DFT results

gas-phase reaction HCl + cyclo[OSiH2OSiH2OSiH2OSiH2] → HOSiH2OSiH2OSiH2OSiH2Cl, second reactant: a molecular model of a siloxane ring of four Si; surface modeled: silica by transition-state theory with Eckart tunneling on ωB97M-V//ωB97X-D3(BJ) (remark: not checked against measurements; part of the path wasn't followed, so the barrier may be higher) → common logarithm of the high-pressure limiting rate coefficient in cm³ molecule⁻¹ s⁻¹ at 100 °C -25.0, common logarithm of the high-pressure limiting rate coefficient in cm³ molecule⁻¹ s⁻¹ at 200 °C -22.5, common logarithm of the high-pressure limiting rate coefficient in cm³ molecule⁻¹ s⁻¹ at 300 °C -20.8, common logarithm of the high-pressure limiting rate coefficient in cm³ molecule⁻¹ s⁻¹ at 400 °C -19.6